At the PBEsol level, the nickel gallium silicide Ni5GaSi in P4/mmm shows a N(E) within ~0.2 eV of EF of 0.944 states/eV per atom.